First-principles data

1. Al<sub>7</sub>As<sub>5</sub>Sb<sub>2</sub> in R3m, neutral Al vacancy (site 6 of 7), 42-atom host supercell, chemical potentials taken from the elemental phases: GGA-PBEsol formation energy 1.42 eV
2. Sr<sub>2</sub>Pd<sub>4</sub>CuGe<sub>3</sub> (strontium palladium copper germanide) in P-4m2, neutral Pd vacancy (site 2 of 3), 30-atom host supercell, chemical potentials taken from the elemental phases: r2SCAN+SOC (remark: doubtful: it includes the strain energy of another functional's geometry) formation energy 1.57 eV
3. Ga<sub>7</sub>InP<sub>2</sub>As<sub>6</sub> in P1, neutral Ga vacancy (site 5 of 7), 32-atom host supercell, chemical potentials taken from the elemental phases: DFT-LDA (remark: doubtful: it includes the strain energy of another functional's geometry) formation energy 3.73 eV
4. In<sub>2</sub>AlAs<sub>3</sub> (indium aluminum arsenide) in P-3m1, neutral antisite Al on the As sublattice (next to 6 In), 24-atom host supercell, chemical potentials taken from the elemental phases: DFT-LDA (remark: doubtful: it includes the strain energy of another functional's geometry) formation energy 0.75 eV